Crystal  Symmetry  Method  Remark  ΔH_mix relative to Ta3NbO10 (Pm) and NbV3O10 (Pm) [meV atom⁻¹]
Ta2NbVO10  Pm  AM05  doubtful: it includes the strain energy of another functional's geometry  10.80